Simulation summary

| Formula | Case | Functional | Remark | Core-level Se 3d binding-energy shift (relative to the perfect crystal) [eV] |
|---|---|---|---|---|
| 2H-tungsten(IV) selenide | Ta–vacancy complex (Ta$_\text{W}$–V$_\text{Se}$), 2H polytype, at the measured lattice, charge -1, atom: Se with 2 W at 2.50 Å and 1 Ta at 2.54 Å, 2.5 Å from the defect | HSE06 ΔSCF on r2SCAN geometries | such values missed their lab check, which had only other elements | -0.72 |